Crystal; Space group; Case; Functional; Remark; Result
BaHf2O5; C2/m; uniaxially strained by +2.25% along [010], zero transverse strain; GGA-PBEsol; -; "elastic strain energy 6.574 meV per atom; σ (uniaxial, tension positive) 6.537 GPa"
Cu2InGaO4; P-3m1; -; GGA-PBEsol; doubtful; ε(0) 10.1
Mo2SeTe3; -; sheet, +0.5% uniaxial strain along a shortest lattice vector; r²SCAN; doubtful; electron affinity 4.07 eV
SiGe; Imm2; -; MACE-MPA-0 (machine-learned potential); -; "modulus of rigidity (Hill average) 44.07 GPa; Young's modulus E in the Hill approximation 111.5 GPa"
Mo4ZrN5; Immm; -; LDA; -; density of states within about 0.2 eV of the Fermi energy 0.504 states/eV per atom
Na4AgAlSn2; C2/m; uniaxially strained by +2% along [001], zero transverse strain; GGA-PBEsol; -; "elastic strain energy 1.209 meV per atom; σ (uniaxial, tension positive) 0.925 GPa"
Mn6Sn4C; P63/mmc; -; GGA-PBE; -; E_form -0.02 eV atom⁻¹
MnZnPI; P3m1; -; GGA-PBEsol; not the ground state; total magnetic moment per atom 1.22 μ_B/atom
Al2PSb; R3m; (0001) plane strained biaxially by -1%; GGA-PBE; -; calculated energy gap 0.42 eV
SrTiNi2Bi2; R3m; -; PET-OMat-S (machine-learned potential); -; B_0 61 GPa
H2SeO4; P212121; +1% uniaxial strain along [010], other dimensions held; MACE-MPA-0+D3(BJ) (machine-learned potential); -; "elastic strain energy 0.163 meV per atom; σ (uniaxial, tension positive) 0.429 GPa"
Sc2GaN3; C2/m; using the Sc2InN3 cell parameters; GGA-PBE; -; calculated smallest direct gap 1.044 eV
Zn2SeTe; R3m; -; SevenNet-l3i5 (machine-learned potential); without LO-TO splitting; highest phonon wavenumber at q = 0 (without LO–TO splitting) 193 cm^-1
Zn2Cd4SeTe5; Pmm2; +2.4% biaxial strain in the (010) plane; Stillinger-Weber (force field); -; atomic volume 31.8 Å³/atom
In3P2As; P3m1; -; PBE+D3; -; frequency of the lowest Γ-point optical mode (negative values denote imaginary frequencies) 40.20 cm^-1
Al3P2Sb; Imm2; using the Ga3P2Sb cell parameters; GGA-PBE; -; B_0 69 GPa